DFT results

the reaction C2H6* → 2 CH3* on Si-terminated tetragonal WSi2(112) was studied in harmonic transition-state theory on RPBE//rev-vdW-DF2, where its common logarithm of the rate constant of the back reaction in s⁻¹ per site, at 300 °C and unit coverages equals -15.0 and its log10 of the reactive sticking coefficient at 300 °C equals -19.6.
the reaction CoCp2* → Co(Cp)* + (Cp)* on Al/Co-terminated CoAl(110) was studied in harmonic transition-state theory on rev-vdW-DF2 (remark: this method missed its lab check on barriers; the saddle has no imaginary mode on a rigid slab; DFT didn't follow the whole path), where its common logarithm of the rate constant of the back reaction in s⁻¹ per site, at 300 °C and unit coverages equals -8.6 and its log10 of the reactive sticking coefficient at 300 °C equals -2.1.
Within harmonic transition-state theory on RPBE//rev-vdW-DF2, the reaction MoO2Br2* + SiI3* → MoO2Br* + SiBrI3* on Si-terminated tetragonal MoSi2(112) (remark: the surface itself rearranges; further bonds break past the saddle) is found to have a common logarithm of the rate constant of the back reaction in s⁻¹ per site, at 300 °C and unit coverages of 8.5.
the surface reaction Al(C$_2$H$_5$)$_2$Br_ads → Al(C$_2$H$_5$)Br_ads + C$_2$H$_5$_ads on Al$_3$Ti(110), Al termination was studied in harmonic transition-state theory on RPBE//rev-vdW-DF2 (remark: no saddle, as the path falls straight to the products; a reactant or product has no intact minimum), where its common logarithm of the rate constant of the back reaction in s⁻¹ per site, at 300 °C and unit coverages equals 8.9.
the decomposition SiClI$_3$* → SiClI$_2$* + I* over Ni-terminated δ-Ni$_2$Si(100), indexed with b < a < c was studied in harmonic transition-state theory on RPBE//rev-vdW-DF2 (remark: a bond is so stretched that an adsorbate may be little more than its pieces; the saddle has no imaginary mode on a rigid slab; the barrier may be too low, as DFT didn't follow the whole path; the saddle is mainly another motion than the bond's breaking), where its common logarithm of the rate constant of the back reaction in s⁻¹ per site, at 300 °C and unit coverages equals -4.4.
the conversion of H$_2$O* + Cl* to HCl* + OH* on the Si-terminated (011) slab of RhSi in the MnP structure (unit cell with b < a < c) was studied in harmonic transition-state theory on optB88-vdW//rev-vdW-DF2 (remark: the same calculation in rev-vdW-DF2 missed its lab check on barriers), where its common logarithm of the rate constant of the back reaction in s⁻¹ per site, at 300 °C and unit coverages equals 11.2.
Ti(C$_2$H$_5$)Br$_3$* decomposition to TiBr$_3$* + C$_2$H$_5$* on an Al-terminated γ-TiAl(110) slab was studied in harmonic transition-state theory on r2SCAN+rVV10//rev-vdW-DF2 (remark: the same calculation in rev-vdW-DF2 missed its lab check on barriers; the energy of spin polarization is rev-vdW-DF2's; the slab's lower magnetic state isn't used), where its common logarithm of the rate constant of the back reaction in s⁻¹ per site, at 300 °C and unit coverages equals 9.2.
AlH(N(CH$_3$)$_3$)* → Al(N(CH$_3$)$_3$)* + H* on the Al/Ir-terminated IrAl(110) surface was studied in harmonic transition-state theory on r2SCAN+rVV10//rev-vdW-DF2 (remark: the same calculation in rev-vdW-DF2 missed its lab check on barriers), where its common logarithm of the rate constant of the back reaction in s⁻¹ per site, at 300 °C and unit coverages equals 9.6.